With PBEsol+SOC, we obtain for the Ca-La-Fe-Pb compound CaLaFe4Pb4 (space group P4/mmm) a magnetization M of 1.06 μ_B/atom.